Task: estimate the r2SCAN result for IrWO6 [P21/c] (at 300 K).
Answer: wavenumber below which modes carry 50% of the heat in a polycrystal with 100 nm grains 99 cm-1 and wavenumber below which modes carry 90% of the heat in a polycrystal with 100 nm grains 233 cm-1

Task: estimate the r2SCAN result for triclinic Al3N5Sr3 [P-1, triclinic] (at 300 K).
Answer: wavenumber below which modes carry 50% of the heat in a polycrystal with 100 nm grains 78 cm-1 and wavenumber below which modes carry 90% of the heat in a polycrystal with 100 nm grains 369 cm-1